Calculated properties

[rMS-RPBEl] SrPd4O8 in R-3m: electronic density of states near the Fermi level (within about 0.4 eV) = 0.775 states/eV per atom
[DFT (PBEsol)] HgPbS₂ in P-3m1, #164 (remark: without LO-TO splitting): maximum zone-center phonon frequency (no LO-TO splitting) = 224 cm⁻¹
[hybrid DFT (HSE06)] CuAg2Sn in I4/mmm (remark: doubtful): average vF = 11.16 10⁵ m/s
[PET-OMAD-S (machine-learned potential)] Al₂GaInSb₄ in Cm, #8: ΔHf = -0.10 eV/atom